Simulation summary

B2Al8P2Sb7As (Pm) by DFT (PBEsol) => energy of mixing from BAl4PSb4 and BAl4PAs4 in the R3m structure -6.311 meV/atom